First-principles data

SnTi3 (space group Pm-3n) | rev-vdW-DF2 (remark: doubtful: the average over energy may be far from the value at the Fermi level itself, and can even change the other way) | density of states N(E) averaged over approximately EF ± 0.2 eV 1.692 states/eV per atom
YLaLi2Te4 (space group P2/m) | PBEsol | B0 35 GPa
TiSi3C4 (space group P3m1) | GFN1-xTB (tight binding) | effective mass of electrons 1.76 m0
CdSiF6 (space group R-3), -2% biaxial strain in the (10-10) plane | LDA | calculated direct gap Eg,dir 5.031 eV